Calculated properties

Cu2 Pd1 Pt8 (C2/m, No. 12) / HSE06 / D(E) averaged from about 0.4 eV below to about 0.4 eV above E_F 0.751 states/eV per atom
Cd2 Mg1 Y2 Zn2 (C2/m, No. 12) / HSE06 / D(E) averaged from about 0.4 eV below to about 0.4 eV above E_F 0.481 states/eV per atom / Hill shear modulus 27.19 GPa / polycrystalline Young's modulus (Hill) 70.75 GPa / frequency of the highest optical mode at Γ in the computed cell 266.1 cm-1 / polycrystalline Poisson's ratio ν (Hill average) 0.301 / polycrystalline longitudinal elastic wave velocity v_l 4.030 km s⁻¹
Al5 Rh1 Zr1 (P4/mmm, No. 123), neutral rhodium interstitial (Rh_i), periodic cell with 28 atoms / OFR2 / D(E) averaged from about 0.4 eV below to about 0.4 eV above E_F 0.300 states/eV per atom
Ba3 Mn2 S6 (Fmmm, No. 69), lanthanum-on-barium substitution (LaBa) (8-fold site), 1 in every 9 substituted / PBEsol / D(E) averaged from about 0.4 eV below to about 0.4 eV above E_F 0.268 states/eV per atom / spin polarization near the Fermi level 73.05 % / total spin magnetic moment of the cell 24.97 μB / largest single-site spin moment (m_max) 3.532 μB
Nb1 O2 (Cmcm, No. 63) / optB88-vdW / D(E) averaged from about 0.4 eV below to about 0.4 eV above E_F 0.440 states/eV per atom
Ag1 Cu4 (C2/m, No. 12), manganese-on-copper substitution (MnCu), 1 in every 24 substituted / HSE06 / D(E) averaged from about 0.4 eV below to about 0.4 eV above E_F 0.222 states/eV per atom / spin polarization near the Fermi level -5.73 % / total spin magnetic moment of the cell 4.553 μB / largest single-site spin moment (m_max) 4.384 μB
Ir1 Mg5 Pt4 (P4/mmm, No. 123), neutral antisite magnesium on the platinum sublattice (MgPt) (next to 8 Mg and 6 Pt), periodic cell with 40 atoms / PBEsol / D(E) averaged from about 0.4 eV below to about 0.4 eV above E_F 0.364 states/eV per atom
Fe3 Pd1 Ti4 (P4/mmm, No. 123) / r2SCAN (remark: doubtful) / D(E) averaged from about 0.4 eV below to about 0.4 eV above E_F 0.669 states/eV per atom / spin polarization near the Fermi level 12.09 % / largest single-site spin moment (m_max) 1.561 μB
Sn4Bi2P (R-3m), neutral Sn interstitial, 28-atom cell / HISS / D(E) averaged from about 0.4 eV below to about 0.4 eV above E_F 0.309 states/eV per atom
Hf3 Mo2 N6 Nb1 (R3, No. 146), tantalum-on-niobium substitution (TaNb), 1 in every 4 substituted / HSE06 / D(E) averaged from about 0.4 eV below to about 0.4 eV above E_F 0.207 states/eV per atom
Ge3 Ni2 Sc1 (Fmmm, No. 69), platinum-on-nickel substitution (PtNi) (5-fold site), 1 in every 8 substituted / LDA / D(E) averaged from about 0.4 eV below to about 0.4 eV above E_F 0.521 states/eV per atom
ordered Sn0.5Si3Ge1.5C2 (P1, No. 1) / r²SCAN+SOC / D(E) averaged from about 0.4 eV below to about 0.4 eV above E_F 0.130 states/eV per atom
Mo1 Nb2 S8 Ta1 (Cm, No. 8), neutral antisite tantalum on the niobium sublattice (TaNb) (site 2 of 2), periodic cell with 24 atoms / rVV10 / D(E) averaged from about 0.4 eV below to about 0.4 eV above E_F 0.597 states/eV per atom
Ga1 N2 Sn1 Zr4 (P-6m2, No. 187), neutral vacant tin site (VSn), periodic cell with 32 atoms / mBEEF / D(E) averaged from about 0.4 eV below to about 0.4 eV above E_F 0.436 states/eV per atom
LaMnNP (P4/nmm) / HSE06 / D(E) averaged from about 0.4 eV below to about 0.4 eV above E_F 0.102 states/eV per atom / spin polarization near the Fermi level 19.88 % / largest single-site spin moment (m_max) 2.101 μB
Y2Ir4CoSi3 (P-4m2), Ag substituting for Ir (site 1 of 3), 1 in 16 / r²SCAN+rVV10 / D(E) averaged from about 0.4 eV below to about 0.4 eV above E_F 0.483 states/eV per atom / spin polarization near the Fermi level 0.24 % / total spin magnetic moment of the cell 7.821 μB / largest single-site spin moment (m_max) 2.012 μB
B1 Pd2 (Pnnm, No. 58), titanium-on-palladium substitution (TiPd), 1 in every 16 substituted / HISS / D(E) averaged from about 0.4 eV below to about 0.4 eV above E_F 0.191 states/eV per atom
C3 Ge2 Si3 (Pm, No. 6), aluminum-on-carbon substitution (AlC) (site 1 of 3), 1 in every 12 substituted / HSE06 / D(E) averaged from about 0.4 eV below to about 0.4 eV above E_F 0.080 states/eV per atom
C1 Y2 (Fd-3m, No. 227) / LDA / D(E) averaged from about 0.4 eV below to about 0.4 eV above E_F 0.953 states/eV per atom
Co1 V3 (Pm-3n, No. 223), arsenic-on-cobalt substitution (As_Co), 1 in every 8 substituted / optB88-vdW (remark: doubtful: the average over energy may be far from the value at the Fermi level itself, and can even change the other way) / D(E) averaged from about 0.4 eV below to about 0.4 eV above E_F 1.090 states/eV per atom
Au1 Ir2 Lu3 Mg3 (P-62m, No. 189) / optB88-vdW / D(E) averaged from about 0.4 eV below to about 0.4 eV above E_F 0.563 states/eV per atom
Hf7TiIr4 (Cm), close pair / r2SCAN / D(E) averaged from about 0.4 eV below to about 0.4 eV above E_F 0.557 states/eV per atom
NbPt2Al5 (Fmmm) / r²SCAN+rVV10+SOC / D(E) averaged from about 0.4 eV below to about 0.4 eV above E_F 0.380 states/eV per atom
Mg5 Ni1 Pt6 (Immm, No. 71) / LDA / D(E) averaged from about 0.4 eV below to about 0.4 eV above E_F 0.512 states/eV per atom
Ag1 Nb6 Pt1 (Pm-3, No. 200), gold-on-platinum substitution (AuPt), 1 in every 4 substituted / r2SCAN / D(E) averaged from about 0.4 eV below to about 0.4 eV above E_F 1.043 states/eV per atom
L11 PtCu (R-3m) / HISS / D(E) averaged from about 0.4 eV below to about 0.4 eV above E_F 0.342 states/eV per atom
In9 Mg2 Sr1 (P4/mmm, No. 123), neutral antisite strontium on the magnesium sublattice (SrMg), periodic cell with 24 atoms / LDA / D(E) averaged from about 0.4 eV below to about 0.4 eV above E_F 0.457 states/eV per atom
Ni4 P4 Ti5 (P-1, No. 2), neutral antisite nickel on the phosphorus sublattice (NiP), periodic cell with 26 atoms / PBEsol (remark: doubtful: it relaxed to a cell whose proportions differ from the given one's by over 8%) / D(E) averaged from about 0.4 eV below to about 0.4 eV above E_F 0.705 states/eV per atom
Rh7 Ru5 (P2/m, No. 10), neutral helium interstitial (He_i), periodic cell with 24 atoms / TM / D(E) averaged from about 0.4 eV below to about 0.4 eV above E_F 1.037 states/eV per atom
TaV2 Laves phase (Fd-3m, No. 227), indium-on-tantalum substitution (In_Ta), 1 in every 8 substituted / optB88-vdW / D(E) averaged from about 0.4 eV below to about 0.4 eV above E_F 1.089 states/eV per atom
Ag1 Cu2 (Fd-3m, No. 227), neutral antisite copper on the silver sublattice (CuAg), periodic cell with 48 atoms / r²SCAN+SOC / D(E) averaged from about 0.4 eV below to about 0.4 eV above E_F 0.281 states/eV per atom
Sc2IrCrO8 (Cmmm) / HSE06 / D(E) averaged from about 0.4 eV below to about 0.4 eV above E_F 0.029 states/eV per atom / spin polarization near the Fermi level 93.75 % / largest single-site spin moment (m_max) 1.203 μB